DFT results

DD-PBE0 run on interstitial H in amorphous In-Zn oxide (In:Zn = 5:1), 174-atom sample no. 2 (remark: a learned potential made the glass; not checked against measurements) finished: transition level below conduction band (+1/-1, between each charge's most stable site, counting only the hydride at -1) = -1.13 eV, transition level below conduction band (+1/-1, between each charge's most stable site) = -0.78 eV
RPBE on rescaled r2SCAN geometries (VASP) run on Al₃Sc (scandium trialuminide) [Pm3̄m], Pd_Al at the (111) APB, with a 1/2[11̄0] translation across the fault, measured from the value at its bulk site (remark: not checked against measurements) finished: site energy (1.1 Å from the fault's middle, beside 8 Al and 4 Sc) = 0.243 eV, site energy (1.1 Å from the fault's middle, beside 9 Al and 3 Sc) = 0.115 eV
transition-state theory on r2SCAN+rVV10 run on amorphous SiO₂ surface with an OH density of 4.1 nm⁻², H2O adsorbed on a full inhibitor layer of pivalic acid (bound by tBuCOOH + OH* → C5H9O2* + H2O; 2.8 per nm²), A = 1.45 nm² per cell (remark: this method missed its lab check on layers' densities and losses; one patch of a glass that a learned potential made; the slab has a lower form) finished: Arrhenius activation energy of molecular desorption (250 °C) = 0.39 eV, log10 of the prefactor of molecular desorption in s⁻¹ (250 °C) = 14.6, log10 of the rate constant of molecular desorption in s⁻¹ (150 °C) = 9.9, log10 of the rate constant of molecular desorption in s⁻¹ (250 °C) = 10.8, log10 of the rate constant of molecular desorption in s⁻¹ (350 °C) = 11.4, log10 of the rate constant of molecular desorption in s⁻¹ (450 °C) = 11.8
HSE06 (relaxed in HSE06) run on one added water molecule (whole or as two hydroxyls) in amorphous In-Zn oxide (In:Zn = 2:1), at a site beside a void where it rests at charge 0 as two hydroxyls, with O bonded to In at 2.20 Å, In at 2.31 Å, In at 2.40 Å, and O bonded to Zn at 2.02 Å, In at 2.26 Å (remark: a learned potential made the glass; not checked against measurements, and a related check on crystals missed; one site in one model) finished: energy as two hydroxyls less that as the whole molecule = -0.28 eV